Calculated properties

wurtzite aluminum nitride, complex formed by a B atom occupying an Al lattice site and a Be atom occupying an Al lattice site, charge 0, C1 symmetry, local vibrational mode: the only one, in a phonon gap
functional: r2SCAN
remark: its lab check passed, but had no case like this
¹¹B→¹⁰B isotope shift of the harmonic frequency for the defect's B atom: 4.9 cm⁻¹

zincblende gallium arsenide (F-43m, no. 216), complex formed by an As-on-Ga antisite defect and a B atom occupying a Ga lattice site, charge +2, Cs symmetry, local vibrational mode: the 3rd highest of 3
functional: r2SCAN
¹¹B→¹⁰B isotope shift of the harmonic frequency for the defect's B atom: 20.3 cm⁻¹

4H-silicon carbide, complex formed by an As atom occupying a Si lattice site and an interstitial N atom, 4H polytype, charge 0, C1 symmetry, local vibrational mode: the highest of 2, an asymmetric C-N-Si stretch
functional: r2SCAN
isotopic shift in harmonic frequency on replacing the defect's ¹⁴N with ¹⁵N: -28.0 cm⁻¹
¹²C→¹³C isotope shift of the harmonic frequency for one C atom 1.42 Å from the defect's N: -14.2 cm⁻¹

theta-Al2O3 (C2/m), interstitial H, charge +1, Cs symmetry, local vibrational mode: the 2nd highest of 2, a bend or wag of H across its bond to O
functional: r2SCAN
harmonic wavenumber shift Δν for ¹⁸O-for-¹⁶O substitution at one oxygen atom 0.97 Å from the defect's hydrogen: -3.2 cm⁻¹

zincblende indium phosphide (F-43m, no. 216), complex formed by a Si atom occupying an In lattice site and an In-site vacancy, charge -1, C1 symmetry, local vibrational mode: the 6th highest of 7, in a phonon gap
functional: r2SCAN
remark: its lab check passed, but had no case like this; a nearby empty level may soften the modes too much
isotopic shift Δν in the harmonic approximation (³⁰Si relative to ²⁸Si at the Si atom of the defect): -2.1 cm⁻¹

tetragonal germania, complex formed by an As atom occupying a Ge lattice site and a N atom occupying an O lattice site, charge 0, Cs symmetry, local vibrational mode: the only one
functional: r2SCAN
remark: its lab check passed, but had no case like this
isotopic shift in harmonic frequency on replacing the defect's ¹⁴N with ¹⁵N: -27.1 cm⁻¹
Δω_harm (¹⁶O → ¹⁸O at a nearby O site): -4.1 cm⁻¹

2H-WS2 (P63/mmc), C on S's site next to N on S's site, 2H polytype, at the measured lattice, charge -1, C3v symmetry, local vibrational mode: the highest of 4, 2-fold degenerate
functional: r2SCAN
¹²C→¹³C isotope shift of the harmonic frequency for the defect's C atom: -28.5 cm⁻¹

2H-tungsten diselenide (P63/mmc, no. 194), complex formed by a N atom occupying a Se lattice site and a Nb atom occupying a W lattice site, 2H polytype, at the measured lattice, charge -1, Cs symmetry, local vibrational mode: the 3rd highest of 3
functional: r2SCAN
isotopic shift in harmonic frequency on replacing the defect's ¹⁴N with ¹⁵N: -17.9 cm⁻¹

m-zirconium dioxide, complex formed by a N atom occupying an O lattice site and a Sr atom occupying a Zr lattice site, charge -1, at a 3-fold site of O, C1 symmetry, local vibrational mode: the only one, mainly a stretch of O-N
functional: r2SCAN
remark: its lab check passed, but had no case like this; may lie within the host's longitudinal optical band
isotopic shift in harmonic frequency on replacing the defect's ¹⁴N with ¹⁵N: -15.7 cm⁻¹
harmonic wavenumber shift Δν for ¹⁸O-for-¹⁶O substitution at one oxygen atom 1.52 Å from the defect's nitrogen: -13.0 cm⁻¹

cubic diamond (carbon), complex formed by N at a substitutional site and Si at a substitutional site, charge -1, Cs symmetry, local vibrational mode: the 2nd highest of 2
functional: r2SCAN
isotopic shift in harmonic frequency on replacing the defect's ¹⁴N with ¹⁵N: -14.8 cm⁻¹
isotopic shift Δν in the harmonic approximation (³⁰Si relative to ²⁸Si at the Si atom of the defect): -2.3 cm⁻¹

wurtzite gallium nitride (P63mc, no. 186), interstitial O atom, charge -2, C3v symmetry, local vibrational mode: the highest of 3 found about its light atoms, degenerate
functional: r2SCAN
change in harmonic vibrational frequency upon ¹⁸O labeling of the ¹⁶O atom of the defect: -5.3 cm⁻¹
change in harmonic vibrational frequency upon ¹⁵N labeling of one ¹⁴N located 2.36 Å from the O of the defect: -22.8 cm⁻¹

polar orthorhombic hafnia (Pca21, no. 29), complex formed by a C atom occupying an O lattice site and a Sc atom occupying a Hf lattice site, charge +2, at a 3-fold site of O, C1 symmetry, local vibrational mode: the 2nd highest of 2, an asymmetric O-C-O stretch
functional: r2SCAN
remark: its lab check passed, but had no case like this
¹²C→¹³C isotope shift of the harmonic frequency for the defect's C atom: -20.3 cm⁻¹

α-germanium, complex formed by Al at a substitutional site and an interstitial Li atom, at the measured lattice, charge 0, C3v symmetry, local vibrational mode: the 4th highest of 4, shared by the defect's Al and Li
functional: r2SCAN
change in harmonic vibrational wavenumber on substituting ⁶Li for ⁷Li in the defect: 14.9 cm⁻¹

sphalerite zinc selenide, complex formed by an Al atom occupying a Zn lattice site and a Li atom occupying a Zn lattice site, charge 0, Cs symmetry, local vibrational mode: the 5th highest of 6
functional: r2SCAN
change in harmonic vibrational wavenumber on substituting ⁶Li for ⁷Li in the defect: 0.5 cm⁻¹

cubic indium(III) oxide, complex formed by a Si atom occupying an In lattice site and an In-site vacancy, charge -2, C1 symmetry, local vibrational mode: the 4th highest of 4
functional: r2SCAN
remark: its lab check passed, but had no case like this
isotopic shift Δν in the harmonic approximation (³⁰Si relative to ²⁸Si at the Si atom of the defect): -5.8 cm⁻¹

molybdenite (molybdenum disulphide) (P63/mmc, no. 194), complex formed by a C atom occupying a S lattice site and a F atom occupying a S lattice site, 2H polytype, at the measured lattice, charge 0, C3v symmetry, local vibrational mode: the 2nd highest of 2, 2-fold degenerate
functional: r2SCAN
¹²C→¹³C isotope shift of the harmonic frequency for the defect's C atom: -23.0 cm⁻¹

diamond cubic silicon, complex formed by Se at a substitutional site and an interstitial Cl atom, charge 0, Cs symmetry, local vibrational mode: the only one, mainly a stretch of Si-Cl
functional: r2SCAN
remark: a nearby empty level may soften the modes too much
harmonic wave-number shift on replacing ³⁵Cl by ³⁷Cl at the defect's Cl: -6.7 cm⁻¹
isotopic shift Δν in the harmonic approximation (³⁰Si relative to ²⁸Si at a site 2.05 Å from the Cl of the defect): -7.9 cm⁻¹

c-boron nitride, complex formed by a S atom occupying a N lattice site and an interstitial H atom, charge 0, C3v symmetry, local vibrational mode: the highest of 2, mainly a stretch of B-H
functional: r2SCAN
harmonic frequency shift on replacing the defect's hydrogen with deuterium: -803.2 cm⁻¹
H/D wavenumber ratio in the harmonic approximation on deuteration of the defect: 1.379
isotopic shift of the harmonic frequency on replacing ¹¹B with ¹⁰B at one site 1.14 Å from the H atom of the defect: 5.7 cm⁻¹

calcium fluoride (Fm-3m, no. 225), complex formed by an interstitial H atom and an interstitial H atom, charge 0, D3d symmetry, local vibrational mode: the highest of 3, mainly a stretch of H-H
functional: r2SCAN
deuterium isotope shift of the vibrational frequency in the harmonic approximation (both defect H atoms replaced by D): -1330.8 cm⁻¹
H/D wavenumber ratio in the harmonic approximation on deuteration of both of the defect's hydrogen atoms: 1.414

cubic aluminum arsenide, complex formed by a C atom occupying an As lattice site and an interstitial H atom, charge -2, C2v symmetry, local vibrational mode: the 13th highest of 14, mostly of atoms other than the defect's H and C, in a phonon gap
functional: r2SCAN
remark: its lab check passed, but had no case like this
¹²C→¹³C isotope shift of the harmonic frequency for the defect's C atom: -1.0 cm⁻¹

romarchite (tin monoxide), complex formed by a F atom occupying an O lattice site and an interstitial H atom, charge 0, C2 but nearly C2v symmetry, local vibrational mode: the highest of 3
functional: r2SCAN
harmonic frequency shift on replacing the defect's hydrogen with deuterium: -412.1 cm⁻¹
H/D wavenumber ratio in the harmonic approximation on deuteration of the defect: 1.408

cubic boron arsenide, complex formed by an As-on-B antisite defect and a C atom occupying an As lattice site, charge -1, C3v symmetry, local vibrational mode: the 4th highest of 4, 2-fold degenerate, in a phonon gap
functional: r2SCAN
remark: its lab check passed, but had no case like this; the cell may be too small; may depend on the cell's size and k-points
¹²C→¹³C isotope shift of the harmonic frequency for the defect's C atom: -4.6 cm⁻¹

wurtzite zinc oxide, complex formed by a Mg atom occupying a Zn lattice site and an interstitial Li atom, charge +1, Cs symmetry, local vibrational mode: the 2nd highest of 5
functional: r2SCAN
remark: its lab check passed, but had no case like this; may lie within the host's longitudinal optical band
change in harmonic vibrational wavenumber on substituting ⁶Li for ⁷Li in the defect: 18.0 cm⁻¹

zinc-blende GaP (F-43m), Si on Ga's site next to Si on Ga's site, charge +1, C2v symmetry, local vibrational mode: the highest of 6, shared by the defect's Si and Si
functional: r2SCAN
remark: a nearby empty level may soften the modes too much
harmonic isotope shift for ²⁸Si → ³⁰Si at both Si atoms of the defect: -7.7 cm⁻¹